formula, space group, functional, result
Ca3H5Cl, Cmcm, r2SCAN, hole mass (along c) 0.45 m_e; hole mass (along a) 0.48 m_e; hole mass (along b) 36 m_e
Br₄CsOW, "C2, no. 5", r2SCAN+U+rVV10, hole mass (along a) 1.2 m_e; hole mass (along b) 11 m_e; hole mass (normal to the ab plane) 41 m_e
K₂S₄Te, "C2/m, no. 12", r2SCAN+rVV10, hole mass (along c) 0.69 m_e; hole mass (along b) 0.92 m_e; hole mass (normal to the bc plane) 4.0 m_e
BaO₆PV, "P2₁/c, no. 14", r2SCAN, hole mass (at 41° from the normal to the ab plane) 2.9 m_e; hole mass (along b) 6.8 m_e; hole mass (at 41° from a) 8.0 m_e
AlCNSi, "P3m1, no. 156", r2SCAN, hole mass (in the ab plane) 0.76 m_e; hole mass (along c) 5.0 m_e
In(TeO3)Cl, P21/c, r2SCAN+rVV10, hole mass (along b) 2.4 m_e; hole mass (at 3° from the normal to the ab plane) 5.3 m_e; hole mass (at 3° from a) 21 m_e
Ba₅GaO₁₁Rh₂, "Pnma, no. 62", r2SCAN, hole mass (along b) 5.2 m_e; hole mass (along a) 10 m_e; hole mass (along c) 12 m_e
HoLa₂Se₆Tl₃, "C2/m, no. 12", r2SCAN+rVV10, hole mass (normal to the ab plane) 0.22 m_e; hole mass (along a) 0.47 m_e; hole mass (along b) 0.47 m_e
LaMnInS3, Pnma, r2SCAN, hole mass (along b) 1.5 m_e; hole mass (along a) 1.8 m_e; hole mass (along c) 6.2 m_e
FeAuO3, C2/m, r2SCAN+U, hole mass (along c) 0.78 m_e; hole mass (along b) 7.2 m_e
C6H8AgBrN2, P21/c, r2SCAN+rVV10, hole mass (along b) 4.0 m_e; hole mass (at 13° from the normal to the ab plane) 11 m_e; hole mass (at 13° from a) 19 m_e
Ba₄F₂₄HP₃, "P1̄, no. 2", r2SCAN, hole mass (along a) 1.4 m_e